Simulation summary

Task: estimate the HSE06-D3(BJ)//r²SCAN+rVV10 result for the reaction AlCl3(g) + H* → AlCl2* + HCl(g) (exchange with a surface group; the molecule's Cl atom bonds to the surface group's H atom, and the rest of the molecule stays on the surface) at a surface N adatom on H-covered 2×2 InN(0001) with adsorbed N adatoms (1.30 nm² surface cell) (remark: not checked against measurements; a lower path may exist; the saddle may be that of another motion).
Answer: activation barrier relative to the adsorbed state 3.35 eV, E$_{TS}$ relative to separated reactants -0.28 eV, reverse barrier from the adsorbed products 0.13 eV and overall activation energy, largest rise from any state to a later one, with desorption included 3.68 eV

Q: What does harmonic transition-state theory on optB88-vdW//rev-vdW-DF2 give for the conversion of adsorbed Al(C$_{2}$H$_{5}$)$_{2}$ and adsorbed NiCl$_{2}$ into adsorbed Al(C$_{2}$H$_{5}$)$_{2}$Cl and adsorbed NiCl on Al-terminated Ni$_{2}$Al$_{3}$(10$\bar{1}$1) (remark: the same calculation in rev-vdW-DF2 missed its lab check on barriers; the saddle is only one stage's, and another may be higher; DFT didn't follow the whole path)?
A: The log₁₀(k$_{1}$/s⁻¹), forward step, per site with θ = 1 for each adsorbed reactant, T = 200 °C is 8.3, the log₁₀(k$_{1}$/s⁻¹), forward step, per site with θ = 1 for each adsorbed reactant, T = 300 °C is 9.2, the log₁₀(k$_{1}$/s⁻¹), forward step, per site with θ = 1 for each adsorbed reactant, T = 400 °C is 9.8 and the log10(k$_{rev}$/s⁻¹) at 300 °C, per site at unit coverages is 7.1.

Task: estimate the RPBE on rescaled r²SCAN geometries result for He trapped at a vacancy of Si in RuSi (Pm-3m) (He next to 8 Ru and 6 Si) (remark: not checked against measurements).
Answer: ZPE-uncorrected E$_{bind}$(He_i–vacancy) with attraction taken as positive 4.36 eV and trapping energy of interstitial helium at the vacancy (positive if trapping is favourable, including r2SCAN zero-point energy) 4.40 eV

Task: estimate the DD-PBE0 on HSE06 geometries result for a nearest-neighbor Lu$_\text{Hf}$–Cu$_\text{i}$ pair in baddeleyite-type HfO$_{2}$ (charge +1, spin 1/2, about C1 symmetry, nucleus: O with 1 Cu at 1.90 Å, 2 Hf at 2.13 to 2.15 Å and 1 Lu at 2.28 Å, 1.9 Å from the atom with the most spin).
Answer: a$_{iso}$(¹⁷O) -30.2 MHz, uniaxial hyperfine constant b of the oxygen-17 nucleus (A∥ = a + 2b) -16.9 MHz, electric quadrupole interaction constant eQV_zz/h of O-17 -3.88 MHz and spin-up minus spin-down electron count in the atom's Voronoi cell 0.093 electrons